- bare Al(111), adsorbed product of the step WCl5 → WCl4* + Cl*, coverage 0.91 per nm²: r²SCAN on r²SCAN+rVV10 geometries (remark: the product may have lower forms) adsorbate-modified work function 5.07 eV
- bare W(110), intact adsorbed W(CO)6, coverage 0.88 per nm²: r²SCAN on r²SCAN+rVV10 geometries (remark: partly dissociated, with a bond stretched by over 18%; at best metastable, as a reacted form is lower) adsorbate-modified work function 5.11 eV
- clean Rh(111) surface, intact adsorbed CH3, θ = 1.01 nm⁻²: r²SCAN on r²SCAN+rVV10 geometries adsorbate-modified work function 4.77 eV
- clean CoSi$_{2}$(111) with the surface stacking sequence Si/Co/Si, reacted InMe3 (split into CH3In (on Co and Si), CH3 (on Co and Si) and CH3 (on Si)), θ = 0.91 nm⁻²: r²SCAN on r²SCAN+rVV10 geometries (remark: other products may be lower) adsorbate-modified work function 4.34 eV
- bare TiN(100), adsorbed product of the step SiH3(NSi2H6) → SiH3* + NSi2H6*, coverage 0.86 per nm²: r²SCAN on r²SCAN+rVV10 geometries (remark: the program warned about the relaxation's electronic state; the product may have lower forms) adsorbate-modified work function 3.19 eV
- clean Mo(110) surface, adsorbed atomic S, θ = 0.89 nm⁻²: r²SCAN on r²SCAN+rVV10 geometries adsorbate-modified work function 4.68 eV
- clean (001)-oriented C54 TiSi$_{2}$ surface, reacted SiMe3(OMe) (split into C3H9Si (on Si and Ti) and CH3O (on Ti)), θ = 0.64 nm⁻²: r²SCAN on r²SCAN+rVV10 geometries (remark: the thin slab distorts; the surface is metastable, as it has a lower form; other products may be lower) adsorbate-modified work function 3.47 eV
- clean (100) facet of the cubic polymorph of TaN (distorted structure), intact adsorbed Si2H6, θ = 0.65 nm⁻²: r²SCAN on r²SCAN+rVV10 geometries (remark: the thin slab distorts; the surface is metastable, as it has a lower form; at best metastable, as a reacted form is lower) adsorbate-modified work function 3.41 eV
- clean Co(0001) surface, intact adsorbed CoCp(CO)2, θ = 1.19 nm⁻²: r²SCAN on r²SCAN+rVV10 geometries adsorbate-modified work function 4.14 eV
- clean Cu(100) surface, adsorbed atomic N, θ = 0.99 nm⁻²: r²SCAN on r²SCAN+rVV10 geometries adsorbate-modified work function 4.62 eV
- bare Ta(110), reacted SiMe2(NMe2)2 (split into C4H12NSi (on Ta), C2H5N (on Ta) and H (on Ta)), coverage 0.81 per nm²: r²SCAN on r²SCAN+rVV10 geometries (remark: other products may be lower) adsorbate-modified work function 3.45 eV
- clean Pt(111) surface, intact adsorbed Mo(CO)6, θ = 0.94 nm⁻²: r²SCAN on r²SCAN+rVV10 geometries (remark: at best metastable, as a reacted form is lower) adsorbate-modified work function 5.72 eV